compound  case  functional  bond length averaged over the stretching bonds [Å]
SiO2(101) (α-cristobalite, 4.9 single silanols/nm²)  band of the O-H stretch of OH bonded to Hf and Si (one mode per cell) at the reacting site before the step O-Hf(OMe)3* + H2O → O-Hf(OH)(OMe)2* + MeOH (earlier: Hf(OMe)4 monomer binds at O-H and loses OMe as MeOH), 1.6 nm² per periodic cell  rev-vdW-DF2  0.980